First-principles data

* orthorhombic Pd₃B(010)/rhombohedral GeSb₂Te₄(0001): r2SCAN+rVV10 minimum interfacial distance 2.63 Å, interface dipole -0.0692 eV
* body-centered cubic Nb(100)/tetragonal NiSi₃P₄(100): r2SCAN+rVV10 minimum interfacial distance 2.40 Å, interface dipole -1.16 eV